VNbCSn (No. 187), neutral Nb vacancy, pure-element reservoirs, 32-atom supercell
functional: DFT (PBEsol)
formation energy E_f: 3.08 eV

CsCl2 (I4/mmm), Sr substituting for Cs, 1 in 10
functional: hybrid DFT (HSE06)
calculated largest spacing between adjacent energy levels near the Fermi level: 2.307 eV
calculated occupied-unoccupied gap: 2.307 eV
total magnetic moment per cell: 1 μB
highest spin magnetic moment among all atomic sites: 0.460 μB

ordered MoS0.5Se1.5 (No. 26), 2D form, 1 monolayer
functional: HISS
remark: doubtful
EA: 4.07 eV

Cu2CdGeTe4 (No. 5)
functional: hybrid DFT (HSE06)
calculated energy band gap: 0.40 eV

K2AgCoH6 (No. 164)
functional: DFT (PBEsol)
G_Hill: 14.23 GPa
Hill Young's modulus EH: 36.08 GPa
c11: 40.00 GPa
c12: 13.06 GPa
c13: 2.17 GPa

ordered CdTe0.5S0.25Se0.25 (No. 8)
functional: PBEsol+D3(BJ)
formation energy from the elements: -0.37 eV/atom

CsCl-type cobalt monosilicide (No. 221), Sn on the Co site, 1/16 substitution
functional: DFT (PBEsol)
remark: doubtful: the cells may differ in a second way, such as a distortion that only some of them made, so their differences needn't come from the stated change
substitution energy: 1.41 eV

MgScPt, slab model of the (001) surface, ~8 Å thick, indexed on the ordered crystal's axes, outermost Sc replaced by Ti
functional: MVS
E_vac − EF: 3.93 eV

Ba3Au3Ag2 (No. 63)
functional: DFT (PBEsol)
density of states N(E) averaged over approximately EF ± 0.4 eV: 0.437 states/eV per atom
G_Hill: 18.14 GPa
Hill Young's modulus EH: 47.59 GPa
VRH Poisson's ratio: 0.312
longitudinal acoustic velocity (polycrystalline average): 2.703 km/s
polycrystalline transverse sound velocity: 1.413 km/s

Au4Cu(101) (No. 139), film 11.3 angstroms in thickness
functional: DFT (r2SCAN)
calculated energy band gap: 0.00 eV

Pt6Ga8Ge(0001) (No. 148), film 10.5 angstroms in thickness
functional: hybrid DFT (HSE06)
remark: doubtful: it includes the strain energy of another functional's geometry
surface energy per unit area: 1.20 J/m^2

LaPdCuGa (No. 160)
functional: hybrid DFT (HSE06)
density of states N(E) averaged over approximately EF ± 0.2 eV: 0.547 states/eV per atom
Fermi velocity averaged over the Fermi surface: 5.188 10⁵ m/s

Fe3Co3Ni (No. 107)
functional: EAM (force field)
cell volume per atom: 11.3 Å^3/atom

WC-type molybdenum monocarbide, P on the C site, 1/18 substitution
functional: hybrid DFT (HSE06)
substitution energy: 0.39 eV

SrRuNiO6(11-20) (No. 149), film 10.0 angstroms in thickness
functional: DFT-LDA
remark: doubtful
total magnetic moment per atom: 0.03 Bohr magnetons per atom

ordered In3Se1.5S2.5 (No. 8)
functional: DFT (PBEsol)
formation energy from the elements: -0.50 eV/atom

Fe2CoSn (No. 216), neutral Sn on the Co site, calculated in a cell of 32 atoms
functional: DFT (PBEsol)
average outward displacement of the defect's nearest neighbors: 0.122 Å
largest host-atom relaxation distance: 0.167 Å

Ca4YIn5 (No. 123)
functional: DFT (r2SCAN)
cell volume per atom: 27.9 Å^3/atom

WSSe (No. 6)
functional: TASK
reciprocal of the direction-averaged inverse hole effective mass: 0.714 m0

La2Sc, slab model of the (110) surface, roughly 10 Å in thickness, outermost La sites occupied by Ce
functional: DFT (PBEsol)
density of states N(E) averaged over approximately EF ± 0.2 eV: 3.465 states/eV per atom
spin polarisation of the electronic states near the Fermi level: 38.58 %
highest spin magnetic moment among all atomic sites: 0.726 μB

La2PdCu3As4 (P-4m2)
functional: HISS
density of states N(E) averaged over approximately EF ± 0.4 eV: 0.225 states/eV per atom

FeZn(110) (No. 123), film 10.7 angstroms in thickness
functional: hybrid DFT (HSE06)
remark: doubtful
E_vac − EF: 4.33 eV

β-MoGe2 (I4/mmm), Hf substituting for Mo, 1 in 16
functional: DFT (r2SCAN)
density of states N(E) averaged over approximately EF ± 0.4 eV: 0.262 states/eV per atom

Zr3Fe (No. 63)
functional: DFT (PBEsol)
density of states N(E) averaged over approximately EF ± 0.4 eV: 1.235 states/eV per atom